Computed values

[DFT-PBE] CrNiAs in P-62m, Ga_As (next to 3 Cr and 6 Ni), 1 out of 9: a-axis length = 6.190 Å, c-axis length = 3.649 Å, ⟨d_NN⟩ (dopant site, 9-fold coordination) = 2.464 Å, atomic volume change ΔΩ/Ω_0 = -0.112 %
[DFT-PBEsol] GaAlNP in P3m1, Si_P, 1 out of 9: a-axis length = 3.441 Å, c-axis length = 5.858 Å, ⟨d_NN⟩ (dopant site, 4-fold coordination) = 2.303 Å, atomic volume change ΔΩ/Ω_0 = -0.050 %